First-principles data

| Compound | Space group | Theory | Energy relative to the P31c structure [meV/atom] |
|---|---|---|---|
| Ge₃N₄ (trigermanium tetranitride) | No. 220 | GGA-PBE | 64.16 |
| willemite-II trisilicon tetranitride | No. 220 | vdW-DF-C09 | 56.87 |